DFT results

compound, case, theory, remark, result
pristine Ru(0001), "reaction [C3H5O]* + HfCl4 → Cl* + [C3H5O]HfCl3* at a full inhibitor layer of acetone (bound by acetone → C3H5O* + ½ H2; 4.4 per nm²), at a gas pressure of 10 Pa, in a 1.57 nm² simulation cell", transition-state theory on optB88-vdW//r2SCAN+rVV10, "not checked against measurements; from a constrained structure, not a true saddle; the top may be a constrained point on the way into the layer; with estimated vibrations", log10[k(250 °C)/s⁻¹] for the adsorbed precursor state reacting 8.7
bare W(110), "HfI4 adsorbed on a full inhibitor layer of butanethiol (bound by BuSH → C4H9S* + ½ H2; 6.1 per nm²), 1.48 nm² cell", r2SCAN+rVV10, not checked against measurements, E_ads of the molecule (negative = bound) -0.44 eV